Calculated properties

formula & system & method & remark & result \\
\hline
F-covered monoclinic ZrO$_{2}$($\bar{1}$11), 18.0 F atoms/nm² & ligand transfer F* + AlCl(CH3)2 → Cl* + AlF(CH3)2, which hands Cl to a top Zr atom (originally bonded to 5 F and 3 O; already with 1 Cl in place of as many F), 1.33 nm² cell & r2SCAN+rVV10 & the starting surface has a lower form; the surface is metastable, as it has a lower form & QTAIM charge of the reacting F atom in the transition state -0.84 e; QTAIM charge of the reacting Al atom in the transition state 2.44 e; QTAIM charge of the reacting Cl atom in the transition state -0.65 e \\
amorphous GaF3 & ligand transfer F* + SiCl2(CH3)2 → Cl* + SiFCl(CH3)2, which hands Cl to a top Ga atom (originally bonded to 5 F), 1.39 nm² cell & r2SCAN+rVV10 & one site of one small amorphous model & QTAIM charge of the reacting F atom in the transition state -0.83 e; QTAIM charge of the reacting Ga atom in the transition state 2.11 e; QTAIM charge of the reacting Si atom in the transition state 2.94 e; QTAIM charge of the reacting Cl atom in the transition state -0.57 e \\